Computed values

Calculations on the gas-phase dissociation BH(NMe2)⁺ → BH + NMe2⁺ (rearranged) with ωB97M-V//ωB97X-D3(BJ) (remark: not checked against measurements) yield a dissociation energy at 0 K of 4.08 eV.